Calculated properties

In the lab, TiZrO4 (Pbcn) shows a static permittivity of 40 (ceramic). DFT (PBEsol) gives cubic TiZrO4 (F-43m, No. 216) a total (electronic + ionic) dielectric constant of 5.5. DFT (PBE) gives orthorhombic PdRuSi2 (Pmn2_1, No. 31) a mean atomic volume of 14.2 Å^3/atom. When S (native sulfur, Fddd) is measured, the band gap is 2.6 eV (approximate). HSE06@PBE gives trigonal S (P3_221, No. 154) a calculated band gap of 2.92 eV. DFT (PBE) gives cubic SnNiCu2 (F-43m, No. 216) (at 15 GPa) a DOS within ~0.2 eV of EF of 0.352 states/eV per atom and a ⟨vF⟩ of 9.013 10⁵ m/s. DFT-LDA gives Cu3Zn3P4 (P-43m) a DOS within ~0.2 eV of EF of 0.365 states/eV per atom. MACE-MPA-0 (machine-learned potential) gives tetragonal HgCdSeTe (I-4m2, No. 119) a C44 of 19.53 GPa, a ν (Hill average) of 0.338, a polycrystalline longitudinal sound velocity of 2.903 km/s, an isotropic aggregate VS of 1.437 km/s and a θD from the mean sound velocity of 148.6 K. DFT (PBEsol) predicts that orthorhombic ZnMgSiO4 (Imma, No. 74) (+1.2% uniaxial strain along [001]) has a strain energy per atom of 0.852 meV atom⁻¹ and an applied uniaxial stress (σ > 0 for tension) of 2.546 GPa. DFT (PBEsol) gives trigonal MoAlC (P31m, No. 157) a ρ of 6.313 g/cm3, a mean nearest-neighbour distance of 2.065 Å, a unit-cell edge length a of 5.165 Å, a c lattice constant of 4.608 Å and an average Al-site bond length (3 nearest neighbors) of 2.061 Å.